compound  symmetry  theory  elastic stiffness c13 [GPa]  elastic stiffness c33 [GPa]  elastic stiffness c44 [GPa]  VRH Poisson's ratio  longitudinal sound velocity v_l (polycrystalline) [km s⁻¹]  isotropic aggregate V_S [km s⁻¹]
Mg3BeS2Se2  R3m  LDA  41.64  121.9  11.82  0.372  5.271  2.378